Calculated properties

[DFT (r2SCAN)] Sc2InN3 (Cmcm, No. 63), (001)-oriented surface, 9.1 Å film: calculated band-gap energy = 1.9 eV
[TPSS] Ta2Nb2HfC5 (C2/m, No. 12): calculated band-gap energy = 0.0 eV
[HISS+SOC] IrPS3Se (C2/m): calculated band-gap energy = 3.0 eV
[hybrid DFT (HSE06)] Ti2VC3 (I4/mmm, No. 139), (100)-oriented surface, 7.5 Å film: calculated band-gap energy = 0.0 eV